Calculated properties

Formula & Space group & Case & Method & Remark & Result & experimental value \\
\hline
scheelite LuNbO4 & I41/a & +1% biaxial strain in the (001) plane, other dimensions held & HSE06 hybrid DFT & - & theoretical band gap 5.31 eV & - \\
CdZn₃Hg₂S₅Se & No. 8 & - & HSE06 hybrid DFT & without LO-TO splitting & highest zone-center phonon frequency 316 cm⁻¹ & - \\
HfW₃B₄ & No. 25 & - & GGA-PBEsol & without LO-TO splitting & highest zone-center phonon frequency 681 cm⁻¹ & - \\
WOCl₄ & No. 79 & - & vdW-DF-cx & without LO-TO splitting & highest zone-center phonon frequency 766 cm⁻¹ & - \\
La₆Te₄SO & No. 12 & - & optB88-vdW & - & density of states within about 0.4 eV of the Fermi level 0.651 states/eV per atom & - \\
Ti₃Nb₃C₄N₂ & No. 99 & - & PET-OMAD-S (machine-learned potential) & - & volume 10.3 Å³ per atom & - \\
Sc₃AgGa₅ & No. 189 & - & r²SCAN+D3(BJ) & - & density of states within about 0.2 eV of the Fermi level 0.405 states/eV per atom & - \\
In₂Si & No. 12 & - & SOGGA11 & - & density of states within about 0.2 eV of the Fermi level 0.413 states/eV per atom & - \\
Hf₄N & No. 221 & - & PBEsol+SOC & - & density of states within about 0.2 eV of the Fermi level 0.848 states/eV per atom & - \\
Cd₃ZnSTe₃ & No. 160 & - & Stillinger-Weber (force field) & - & elastic constant C44 20.61 GPa; Poisson's ratio (Hill average) 0.296; longitudinal speed of sound in a polycrystal 3.752 km/s; transverse speed of sound in a polycrystal 2.020 km/s; elastic Debye temperature 215.8 K & - \\
InYAuAg & No. 216 & - & rSCAN & doubtful: it includes the strain energy of another functional's geometry & formation energy -0.62 eV per atom & - \\
LiAg₃TiSe₂S₂ & No. 35 & - & r²SCAN+D3(BJ)-ATM & - & static dielectric constant 12.9 & - \\
In2Te5 & I4/m & - & PET-OMAD-S+D3(BJ) (machine-learned potential) & without LO-TO splitting & highest zone-center phonon frequency 198 cm⁻¹ & - \\
Ag₃In₃TeSe₅ & No. 8 & - & HSE06 hybrid DFT & - & formation energy -0.40 eV per atom & - \\
Cd₅SeTe₄ & No. 119 & - & GGA-PBEsol & without LO-TO splitting & highest zone-center phonon frequency 170 cm⁻¹ & - \\
MgMnSi & No. 129 & - & rev-vdW-DF2 & - & net magnetic moment 0.53 μB per atom & - \\
wurtzite AlAs & No. 186 & uniaxial ε_[0001] = -3.6%, ε⊥ = 0 & DD-PBE0 & - & theoretical smallest direct gap 2.030 eV & unstrained AlAs (zincblende, F-43m): smallest direct gap = 3.03 eV (300 K, excitonic gap, photoluminescence) \\
NbPd₄ & No. 87 & - & HSE06 hybrid DFT & - & formation energy -0.48 eV per atom & - \\
Ti₃Si₅C₈ & No. 156 & - & HISS & - & theoretical smallest direct gap 1.730 eV & - \\
Mg₂In₃GaO₈ & No. 166 & - & r²SCAN+D4 & - & hole mass (harmonic mean over directions) 1.357 m_e & - \\
InAlPSb & No. 160 & - & r2SCAN meta-GGA & - & lowest optical phonon at the zone centre (negative if imaginary) 33.16 cm⁻¹ & - \\
Sn3Si5 & I-42m & - & HSE12 & - & theoretical smallest direct gap 1.329 eV; hole mass (harmonic mean over directions) 0.163 m_e & - \\
Al₂BAs₂Sb & No. 44 & - & DFT-LDA & - & mean electron effective mass 0.33 electron masses & - \\
BaCaAu₂Ag₂ & No. 164 & pressure: 2 GPa & r2SCAN meta-GGA & - & density of states within about 0.2 eV of the Fermi level 0.286 states/eV per atom & - \\